Simulation summary

Formula & Space group & Case & Functional & Remark & Result \\
\hline
α-quartz silicon(IV) oxide & - & Os_Si defect, overall spin moment 3 μB when the defect charge is -1, 2 μB when it is -2, metastable arrangement when it is -2 & DD-r²SCAN & - & double acceptor level (−1/−2) above E_v 9.27 eV; double acceptor level (−1/−2) below E_c 1.31 eV \\
cubic aluminum monophosphide & - & Co_Al defect & DFT-HSE06 & less sure for a partly filled d or f shell; this method missed its lab check & acceptor level (0/−1) above E_v 0.53 eV; acceptor level (0/−1) below E_c 1.76 eV \\
rutile tin(IV) oxide & P42/mnm, tetragonal & W_Sn defect, total spin moment of 0 μB in the +2 charge state and 1 μB in the +1 charge state & DFT-HSE06 & - & double donor level (+2/+1) above E_v 2.03 eV; double donor level (+2/+1) below E_c 0.83 eV \\
ferroelectric LiNbO3 & R3c & H on O's site & r²SCAN with HSE06 band edges + a polaron self-interaction correction & the host's gap is unsure; this method missed its lab check & donor level (+1/0) above E_v 4.19 eV; donor level (+1/0) below E_c 0.84 eV \\
ceria (ceric oxide) & Fm-3m, cubic & Mo_i defect & r²SCAN with HSE06 band edges & a lower state may be missing; less sure for a partly filled d or f shell; r2SCAN misplaces the host's 4f levels; an unsure finite-size correction; the host's gap may be too narrow & transition level (+6/+4) above E_v 1.12 eV; transition level (+6/+4) below E_c 2.50 eV; transition level (+4/+2) above E_v 1.73 eV; transition level (+4/+2) below E_c 1.90 eV \\
baddeleyite (zirconium(IV) oxide) & - & C_O defect, Wyckoff position 4e, coordinated by 3 Zr and 1 O at an average distance of 2.21 Å & G0W0 from r²SCAN + r²SCAN relaxation energies & an unsure finite-size correction; the host's gap may be too narrow; not converged with the cell's size; not checked against measurements & transition level (+4/+3) above E_v 2.56 eV \\
single Mg interstitial in bond-switching amorphous SiO2 of ordinary density & - & mean over the most stable site of each cell & DFT-r2SCAN & not checked against measurements; the glass is a bond-switching model & transition level (+2/0) above E_v 3.52 eV \\
monoclinic hafnium(IV) oxide & - & V_O–La_Hf complex, O site in a shell of 3 Hf, mean radius 2.08 Å, charge states -1 and -2 with net moments of 0 μB and 1 μB respectively & DD-r²SCAN & - & double acceptor level (−1/−2) above E_v 5.99 eV; double acceptor level (−1/−2) below E_c 0.59 eV \\
ScAl7N8 & Cm, monoclinic & Cl_i defect, atomically ordered alloy & DD-RSH-CAM & a lower state may be missing; not converged with the cell's size; this method missed its lab check & acceptor level (0/−1) above E_v 3.48 eV; acceptor level (0/−1) below E_c 2.53 eV \\
α-Al2O3 & R-3c & Ni on Al's site, in its lowest form at each charge & DFT-HSE06 & not checked against measurements & donor level (+1/0) above E_v 1.49 eV; pressure dependence of the (+1/0) level above E_V, d(E_T − E_V)/dP 10 meV/GPa; pressure coefficient of E_C − ε(+1/0) 42 meV/GPa \\
aluminium nitride & - & V_Al–Y_Al complex, lowest formation energy configuration for each q & DD-r²SCAN & its two charges lie on unlike sites or axes; not checked against measurements & double acceptor level (−1/−2) above E_v 2.84 eV; pressure dependence of the (-1/-2) level above E_V, d(E_T − E_V)/dP -8 meV/GPa; pressure coefficient of E_C − ε(-1/-2) 52 meV/GPa \\
Sn_S in free-standing monolayer 1T-HfS2 & - & - & dielectric-dependent range-separated hybrid r²SCAN & depends on the cell's size; such values missed their lab check & acceptor level (0/−1) above E_v 2.66 eV; acceptor level (0/−1) below E_c 0.40 eV; ε(0/-1) vs. vacuum -4.84 eV \\
2H-tungsten(IV) sulfide & - & Bi_W defect & DD-RSH-CAM & not converged with the cell's size; spin-orbit coupling matters here, and is left out; a lower state may be missing; this method missed its lab check & acceptor level (0/−1) above E_v 0.33 eV; acceptor level (0/−1) below E_c 1.28 eV \\
MgO & Fm-3m & Nb on Mg's site & DFT-HSE06 & less sure for a partly filled d or f shell; the host's gap may be too narrow & triple donor level (+3/+2) above E_v 2.64 eV; triple donor level (+3/+2) below E_c 3.90 eV; double donor level (+2/+1) above E_v 3.62 eV; double donor level (+2/+1) below E_c 2.92 eV; donor level (+1/0) above E_v 4.64 eV; donor level (+1/0) below E_c 1.90 eV \\
rutile magnesium difluoride & P42/mnm, tetragonal & N_F defect & DD-RSH-CAM & the host's gap may be too wide & transition level (+3/+1) above E_v 5.60 eV; transition level (+3/+1) below E_c 8.61 eV; donor level (+1/0) above E_v 5.66 eV; donor level (+1/0) below E_c 8.54 eV; acceptor level (0/−1) above E_v 9.83 eV; acceptor level (0/−1) below E_c 4.37 eV \\
Au adatom defect on a suspended 1T-SnSe2 monolayer & - & - & r²SCAN+rVV10 & such values missed their lab check & donor level (+1/0) above E_v 0.71 eV; donor level (+1/0) below E_c 0.39 eV; ε(+1/0) vs. vacuum -5.62 eV \\